Crystal, Space group, Functional, Result
orthorhombic titanium phosphide Ti2P, No. 62, PET-OMat-S (machine-learned potential), polycrystalline shear modulus in the Voigt-Reuss-Hill approximation 92.31 GPa; Young's modulus (Voigt–Reuss–Hill average) 230.2 GPa; VRH Poisson's ratio 0.247; polycrystalline longitudinal sound velocity 7.606 km s⁻¹; vt (polycrystal) 4.409 km s⁻¹; Debye temperature from elastic constants 593.7 K
cubic magnesium sulphide, No. 216, GW (G0W0 from PBE), computed direct band gap 5.088 eV